Simulation summary

1. tetragonal Pd₂BaP₄ (space group #139): HSE06 + SOC intrinsic Seebeck coefficient at 300 K with DOS scattering -1 uV/K, intrinsic Seebeck coefficient at 600 K with DOS scattering -11 uV/K, intrinsic Seebeck coefficient at 900 K with DOS scattering -15 uV/K
2. trigonal Mg₂CaSbAs (space group #156): r²SCAN + SOC (remark: The undoped crystal's own electrons and holes change the coefficient by 10 μV/K or more up to 10¹⁸ per cm³ at 900 K, and the second set's often at heavier doping and lower temperature too. Those values hang on the gap, and on giving electrons and holes the same relaxation time. r2SCAN usually makes a gap too narrow. HSE06 gives these bands a gap of 1.36 eV) intrinsic Seebeck coefficient at 600 K with DOS scattering 471 uV/K, intrinsic Seebeck coefficient at 900 K with DOS scattering 221 uV/K
3. AlGeTe3 (space group P-31m): r²SCAN + SOC (remark: The undoped crystal's own electrons and holes change the coefficient by 10 μV/K or more up to 10¹⁸ per cm³ at 900 K, and the second set's often at heavier doping and lower temperature too. Those values hang on the gap, and on giving electrons and holes the same relaxation time. r2SCAN usually makes a gap too narrow. HSE06 gives these bands a gap of 1.39 eV) intrinsic Seebeck coefficient at 600 K with DOS scattering 363 uV/K, intrinsic Seebeck coefficient at 900 K with DOS scattering 102 uV/K
4. hexagonal Sr₃Ba₃Sb₂N₂ (space group #194): HSE06 + SOC intrinsic Seebeck coefficient at 600 K with DOS scattering 703 uV/K, intrinsic Seebeck coefficient at 900 K with DOS scattering 429 uV/K
5. SrAg2SnSe2S2 (space group C2): HSE06 + SOC intrinsic Seebeck coefficient at 600 K with DOS scattering -322 uV/K, intrinsic Seebeck coefficient at 900 K with DOS scattering -207 uV/K
6. monoclinic BiAg₂LaS₄ (space group #10): r²SCAN + SOC (remark: The undoped crystal's own electrons and holes change the coefficient by 10 μV/K or more up to 10¹⁹ per cm³ at 900 K, and the second set's often at heavier doping and lower temperature too. Those values hang on the gap, and on giving electrons and holes the same relaxation time. r2SCAN usually makes a gap too narrow. HSE06 gives these bands a gap of 1.05 eV) intrinsic Seebeck coefficient at 600 K with DOS scattering -225 uV/K, intrinsic Seebeck coefficient at 900 K with DOS scattering -202 uV/K
7. monoclinic MgCu₂SiSe₂S₂ (space group #5): r²SCAN + SOC intrinsic Seebeck coefficient at 900 K with DOS scattering -907 uV/K
8. tetragonal In₃AgP₂Te₂ (space group #115): HSE06 + SOC intrinsic Seebeck coefficient at 300 K with DOS scattering -981 uV/K, intrinsic Seebeck coefficient at 600 K with DOS scattering -508 uV/K, intrinsic Seebeck coefficient at 900 K with DOS scattering -325 uV/K